First-principles data

wurtzite LiBr [P63mc], (10-10) surface, 14.3 Å film by GGA-PBEsol → ionization potential (IP) 7.09 eV